DFT results

Calculations on positive charge carriers (holes) in Rb5SiO5H (space group C2/m) with HSE06 + SOC (remark: The holes are so heavy that they may hop rather than move in bands, which the calculation assumes) yield a Seebeck coefficient at 600 K and a carrier concentration of 1e+18 cm⁻³ of 815 uV/K, a Seebeck coefficient at 600 K and a carrier concentration of 1e+19 cm⁻³ of 616 uV/K, a Seebeck coefficient at 600 K and a carrier concentration of 1e+20 cm⁻³ of 418 uV/K and a Seebeck coefficient at 600 K and a carrier concentration of 1e+21 cm⁻³ of 218 uV/K.
Calculations on electrons in the conduction band of GaAgLa2S5 (space group Cmc21) with HSE06 + SOC yield a Seebeck coefficient at 600 K and a carrier concentration of 1e+18 cm⁻³ of -612 uV/K, a Seebeck coefficient at 600 K and a carrier concentration of 1e+19 cm⁻³ of -413 uV/K, a Seebeck coefficient at 600 K and a carrier concentration of 1e+20 cm⁻³ of -213 uV/K and a Seebeck coefficient at 600 K and a carrier concentration of 1e+21 cm⁻³ of -55 uV/K.
Calculations on positive charge carriers (holes) in Ca4N2S (space group Cmcm) with r2SCAN + SOC yield a Seebeck coefficient at 600 K and a carrier concentration of 1e+18 cm⁻³ of 687 uV/K, a Seebeck coefficient at 600 K and a carrier concentration of 1e+19 cm⁻³ of 489 uV/K, a Seebeck coefficient at 600 K and a carrier concentration of 1e+20 cm⁻³ of 294 uV/K and a Seebeck coefficient at 600 K and a carrier concentration of 1e+21 cm⁻³ of 119 uV/K.
Calculations on positive charge carriers (holes) in SnRhSbO6 (space group P42nm) with HSE06 + SOC (remark: The holes are so heavy that they may hop rather than move in bands, which the calculation assumes) yield a Seebeck coefficient at 600 K and a carrier concentration of 1e+18 cm⁻³ of 837 uV/K, a Seebeck coefficient at 600 K and a carrier concentration of 1e+19 cm⁻³ of 638 uV/K, a Seebeck coefficient at 600 K and a carrier concentration of 1e+20 cm⁻³ of 440 uV/K and a Seebeck coefficient at 600 K and a carrier concentration of 1e+21 cm⁻³ of 240 uV/K.